Simulation summary

1. Nb6SnS8 (space group P-3), O substituting for S (6-fold site), 1 in 16: DFT (LDA) (remark: doubtful: it includes the strain energy of another functional's geometry) ΔE_sub -0.86 eV
2. C54 TiSi₂, Lu(Ti), 1 in 12: PET-MAD-S 1.6 (machine-learned potential) ΔE_sub 1.64 eV
3. 2H-NbS₂, Ga(Nb), 1 in 8: DFT (LDA) (remark: doubtful: it includes the strain energy of another functional's geometry) ΔE_sub 4.18 eV
4. Mg5Pd4Sn (space group P4/mmm), In substituting for Mg (site 3 of 3), 1 in 20: rev-vdW-DF2 (remark: doubtful: it includes the strain energy of another functional's geometry) ΔE_sub 0.55 eV
5. NiAs-type TiSe, Pt(Ti), 1 in 18: DFT-PBEsol ΔE_sub 3.04 eV
6. Co2 Si2 Zr1 (space group I4/mmm, No. 139), Mo(Co), 1 in 10: SOGGA ΔE_sub 2.16 eV
7. CoIn5 (space group I4/mcm), Cu substituting for Co, 1 in 4: DFT-HSE06 (remark: doubtful) ΔE_sub -0.77 eV
8. Li1 P1 (space group P2₁/c, No. 14), Te(P) (4-fold site), 1 in 32: r2SCAN+D3(BJ) (remark: doubtful: it includes the strain energy of another functional's geometry) ΔE_sub 1.30 eV
9. Cr1 Fe4 Ir1 (space group F4̄3m, No. 216), Rh(Ir), 1 in 4: DFT-r2SCAN ΔE_sub 0.12 eV
10. Y2Pd5Cu5 (space group Pmmm), Pt substituting for Pd (next to 4 Cu, 5 Pd and 3 Y), 1 in 10: DFT-PBEsol ΔE_sub -0.28 eV
11. Ag2 Rb2 S2 Se2 Zr1 (space group C2, No. 5), La(Zr), 1 in 4: PET-OMat-S+D3(BJ) (machine-learned potential) ΔE_sub 1.03 eV
12. Au1 Cr1 Pd2 (space group P4/mmm, No. 123), Ni(Cr), 1 in 8: MACE-MPA-0 (machine-learned potential) ΔE_sub 0.52 eV
13. Al3 Cu1 Pt4 (space group C2/m, No. 12), Sn(Al) (next to 4 Al and 8 Pt), 1 in 12: DFT-HSE06 ΔE_sub 2.54 eV
14. cubic BaMoO₃, Si(Mo), 1 in 8: DFT-r2SCAN (remark: doubtful) ΔE_sub -0.47 eV
15. C11b Cr₂Al (space group I4/mmm, No. 139), Hf(Cr), 1 in 18: DFT-r2SCAN ΔE_sub 1.12 eV
16. B2 Fe5 Si1 (space group Fmmm, No. 69), Ga(Si), 1 in 4: MACE-MPA-0 (machine-learned potential) ΔE_sub 1.04 eV